Formula	Symmetry	Theory	Result
FeCaO2	#12	r2SCAN+rVV10	density of states N(E) averaged over approximately EF ± 0.4 eV 0.304 states/eV per atom; spin polarization near the Fermi level -66.41 %; largest local spin magnetic moment μ_spin 3.261 μB
NbS2	#194	LDA	density of states N(E) averaged over approximately EF ± 0.4 eV 0.574 states/eV per atom
Al3La	#166	vdW-DF2	density of states N(E) averaged over approximately EF ± 0.4 eV 0.604 states/eV per atom; ΔE (vs. P63/mmc phase) 97.19 meV atom⁻¹
VTiTa4N6	#174	r2SCAN	density of states N(E) averaged over approximately EF ± 0.4 eV 0.167 states/eV per atom
Al3In3PN5	#156	WC	density of states N(E) averaged over approximately EF ± 0.4 eV 0.120 states/eV per atom
WC-type MoP	-	LDA	density of states N(E) averaged over approximately EF ± 0.4 eV 0.388 states/eV per atom
Pd5Sn7	I4mm	optB88-vdW	density of states N(E) averaged over approximately EF ± 0.4 eV 0.398 states/eV per atom
SnAg2Au	#12	PBEsol	density of states N(E) averaged over approximately EF ± 0.4 eV 0.307 states/eV per atom
CuRh2Hf3	#123	HSE06	density of states N(E) averaged over approximately EF ± 0.4 eV 0.561 states/eV per atom
AlNb	#12	r2SCAN+SOC	density of states N(E) averaged over approximately EF ± 0.4 eV 0.450 states/eV per atom
Au5PtY4Ca2	#139	revTPSS	density of states N(E) averaged over approximately EF ± 0.4 eV 0.603 states/eV per atom
ZnCo2ZrHf	#5	BEEF-vdW	density of states N(E) averaged over approximately EF ± 0.4 eV 0.907 states/eV per atom